Computed values

Compound & Space group & Functional & Result \\
\hline
Hf10Ge7 & P-31m & r2SCAN & unscreened plasma energy of the conduction electrons 2.70 eV; minimum unscreened plasma energy over polarizations 1.96 eV; lowest plasmon energy 18.62 eV; total solar absorptance of an opaque surface 48 %; light transmittance τ$_{v}$ of a 10 nm layer 28 %; hyperbolic bandwidth 0.00 eV \\
Sc$_{4}$CBr$_{4}$Cl & C2/m & r²SCAN+rVV10 & unscreened plasma energy of the conduction electrons 1.89 eV; minimum unscreened plasma energy over polarizations 0.53 eV; lowest plasmon energy 2.20 eV; energy width of the transparent range above the plasmon 0.00 eV; total solar absorptance of an opaque surface 71 %; light transmittance τ$_{v}$ of a 10 nm layer 62 % \\
YGaSi & Imma & r2SCAN & unscreened plasma energy of the conduction electrons 3.60 eV; minimum unscreened plasma energy over polarizations 2.84 eV; lowest plasmon energy 14.90 eV; LSPR quality factor −ε′/ε″ (λ = 633 nm) 0.12; total solar absorptance of an opaque surface 41 %; light transmittance τ$_{v}$ of a 10 nm layer 22 % \\
LaPd$_{2}$Sn$_{2}$ & P2$_{1}$/m & r2SCAN & unscreened plasma energy of the conduction electrons 4.58 eV; minimum unscreened plasma energy over polarizations 3.62 eV; lowest plasmon energy 12.27 eV; LSPR quality factor −ε′/ε″ (λ = 633 nm) 0.44; total solar absorptance of an opaque surface 41 %; light transmittance τ$_{v}$ of a 10 nm layer 41 % \\
Sr$_{2}$Pt$_{4}$ZnGe$_{3}$ & P$\bar{4}$m2 & r2SCAN & unscreened plasma energy of the conduction electrons 4.53 eV; minimum unscreened plasma energy over polarizations 3.68 eV; lowest plasmon energy 13.89 eV; LSPR quality factor −ε′/ε″ (λ = 633 nm) 0.58; total solar absorptance of an opaque surface 38 %; light transmittance τ$_{v}$ of a 10 nm layer 37 % \\
Nb$_{12}$RuIn$_{3}$ & Pmmm & r2SCAN & unscreened plasma energy of the conduction electrons 2.73 eV; minimum unscreened plasma energy over polarizations 2.47 eV; lowest plasmon energy 19.60 eV; LSPR quality factor −ε′/ε″ (λ = 633 nm) 0.24; total solar absorptance of an opaque surface 34 %; light transmittance τ$_{v}$ of a 10 nm layer 17 % \\
YMg2Sb2 & P-3m1 & r²SCAN+rVV10 & unscreened plasma energy of the conduction electrons 3.65 eV; minimum unscreened plasma energy over polarizations 0.82 eV; lowest plasmon energy 13.86 eV; interband threshold energy E$_{ib}$ 0.60 eV; total solar absorptance of an opaque surface 60 %; light transmittance τ$_{v}$ of a 10 nm layer 40 % \\
HfZr3Ir2 & Pmc21 & r2SCAN & unscreened plasma energy of the conduction electrons 3.09 eV; minimum unscreened plasma energy over polarizations 2.71 eV; lowest plasmon energy 14.58 eV; total solar absorptance of an opaque surface 48 %; light transmittance τ$_{v}$ of a 10 nm layer 25 %; hyperbolic bandwidth 0.00 eV \\
V$_{3}$Mo$_{7}$ & C2/m & r2SCAN & unscreened plasma energy of the conduction electrons 6.80 eV; minimum unscreened plasma energy over polarizations 6.64 eV; lowest plasmon energy 11.21 eV; LSPR quality factor −ε′/ε″ (λ = 633 nm) 0.04; total solar absorptance of an opaque surface 34 %; light transmittance τ$_{v}$ of a 10 nm layer 15 % \\
La$_{2}$Au$_{2}$Bi & P4/mbm & r²SCAN+rVV10 & unscreened plasma energy of the conduction electrons 3.48 eV; minimum unscreened plasma energy over polarizations 3.35 eV; lowest plasmon energy 12.54 eV; LSPR quality factor −ε′/ε″ (λ = 633 nm) 0.23; total solar absorptance of an opaque surface 42 %; light transmittance τ$_{v}$ of a 10 nm layer 27 % \\
La2Pd4AgAl3 & P-4m2 & r2SCAN & unscreened plasma energy of the conduction electrons 4.64 eV; minimum unscreened plasma energy over polarizations 3.40 eV; lowest plasmon energy 11.22 eV; LSPR quality factor −ε′/ε″ (λ = 633 nm) 0.63; total solar absorptance of an opaque surface 34 %; light transmittance τ$_{v}$ of a 10 nm layer 37 % \\
La$_{5}$Pd$_{5}$Cu$_{2}$ & C2/m & r2SCAN & unscreened plasma energy of the conduction electrons 2.84 eV; minimum unscreened plasma energy over polarizations 2.24 eV; lowest plasmon energy 10.52 eV; LSPR quality factor −ε′/ε″ (λ = 633 nm) 0.18; total solar absorptance of an opaque surface 44 %; light transmittance τ$_{v}$ of a 10 nm layer 35 % \\
AgAu$_{4}$Ga & Imma & r2SCAN & unscreened plasma energy of the conduction electrons 6.97 eV; minimum unscreened plasma energy over polarizations 6.39 eV; LSPR quality factor −ε′/ε″ (λ = 633 nm) 2.2; total solar absorptance of an opaque surface 20 %; light transmittance τ$_{v}$ of a 10 nm layer 39 %; hyperbolic bandwidth 0.00 eV \\
Zr$_{4}$Rh$_{3}$Au & Imm2 & r2SCAN & unscreened plasma energy of the conduction electrons 3.74 eV; minimum unscreened plasma energy over polarizations 3.08 eV; lowest plasmon energy 12.51 eV; total solar absorptance of an opaque surface 43 %; light transmittance τ$_{v}$ of a 10 nm layer 23 %; hyperbolic bandwidth 0.00 eV \\
YPtGa5 & P4/mmm & r2SCAN & unscreened plasma energy of the conduction electrons 6.07 eV; minimum unscreened plasma energy over polarizations 4.50 eV; lowest plasmon energy 14.19 eV; LSPR quality factor −ε′/ε″ (λ = 633 nm) 0.06; total solar absorptance of an opaque surface 36 %; light transmittance τ$_{v}$ of a 10 nm layer 18 % \\
Sc$_{2}$MgAu & P4/mmm & r2SCAN & unscreened plasma energy of the conduction electrons 4.22 eV; minimum unscreened plasma energy over polarizations 3.32 eV; lowest plasmon energy 12.03 eV; LSPR quality factor −ε′/ε″ (λ = 633 nm) 0.28; total solar absorptance of an opaque surface 44 %; light transmittance τ$_{v}$ of a 10 nm layer 36 % \\
Sc$_{2}$Hf$_{3}$Zn$_{2}$ & R3m & r2SCAN & unscreened plasma energy of the conduction electrons 2.13 eV; minimum unscreened plasma energy over polarizations 2.07 eV; lowest plasmon energy 14.83 eV; total solar absorptance of an opaque surface 43 %; light transmittance τ$_{v}$ of a 10 nm layer 18 %; hyperbolic bandwidth 0.00 eV \\
MgRh6Ge3P & P-6m2 & r2SCAN & unscreened plasma energy of the conduction electrons 3.38 eV; minimum unscreened plasma energy over polarizations 3.10 eV; lowest plasmon energy 19.53 eV; total solar absorptance of an opaque surface 47 %; light transmittance τ$_{v}$ of a 10 nm layer 25 %; hyperbolic bandwidth 0.00 eV \\
Nb$_{2}$Ni$_{2}$Ir & P4/mbm & r2SCAN & unscreened plasma energy of the conduction electrons 3.47 eV; minimum unscreened plasma energy over polarizations 2.97 eV; lowest plasmon energy 14.83 eV; total solar absorptance of an opaque surface 43 %; light transmittance τ$_{v}$ of a 10 nm layer 15 %; hyperbolic bandwidth 0.00 eV \\
SrLaPdAu & Amm2 & r2SCAN & unscreened plasma energy of the conduction electrons 3.98 eV; minimum unscreened plasma energy over polarizations 3.25 eV; lowest plasmon energy 9.24 eV; total solar absorptance of an opaque surface 45 %; light transmittance τ$_{v}$ of a 10 nm layer 36 %; hyperbolic bandwidth 0.00 eV \\
TiRhIrZn & F$\bar{4}$3m & r2SCAN & unscreened plasma energy of the conduction electrons 2.19 eV; lowest plasmon energy 15.02 eV; total solar absorptance of an opaque surface 44 %; light transmittance τ$_{v}$ of a 10 nm layer 24 %; avg. Im ε$_{inter}$ for λ from 800 to 2500 nm 43 \\
Sc$_{3}$NiAu$_{2}$Zn$_{3}$ & P$\bar{6}$2m & r2SCAN & unscreened plasma energy of the conduction electrons 4.59 eV; minimum unscreened plasma energy over polarizations 3.98 eV; lowest plasmon energy 12.36 eV; LSPR quality factor −ε′/ε″ (λ = 633 nm) 0.36; total solar absorptance of an opaque surface 37 %; light transmittance τ$_{v}$ of a 10 nm layer 26 % \\
SrAl & Cmcm & r2SCAN & unscreened plasma energy of the conduction electrons 2.99 eV; minimum unscreened plasma energy over polarizations 2.35 eV; lowest plasmon energy 10.03 eV; LSPR quality factor −ε′/ε″ (λ = 633 nm) 0.14; total solar absorptance of an opaque surface 50 %; light transmittance τ$_{v}$ of a 10 nm layer 41 % \\
Pd2AuBi2 & Immm & r2SCAN & unscreened plasma energy of the conduction electrons 4.96 eV; minimum unscreened plasma energy over polarizations 4.06 eV; lowest plasmon energy 12.02 eV; LSPR quality factor −ε′/ε″ (λ = 633 nm) 0.30; total solar absorptance of an opaque surface 35 %; light transmittance τ$_{v}$ of a 10 nm layer 19 % \\